Calculated properties

At the HSE06 level, Bi2O2(C4O4) (#12) shows a calculated least direct gap of 3.76 eV.
At the HSE06 level, Sr3PI3 (#214) shows a calculated least direct gap of 2.79 eV, a calculated band gap with spin-orbit coupling of 2.77 eV, a density of 4.06 g/cm³ and an energy above competing phases of -16 meV/atom.
According to HSE06, Bi3IrO6 (#206) has a calculated least direct gap of 1.26 eV, a calculated band gap with spin-orbit coupling of 1.33 eV, a density of 9.60 g/cm³ and an energy above competing phases of 182 meV/atom.
According to r2SCANh, Y4C3 (#220) has a calculated least direct gap of 1.24 eV, a calculated band gap with spin-orbit coupling of 1.23 eV, a density of 5.33 g/cm³ and an energy above competing phases of 48 meV/atom.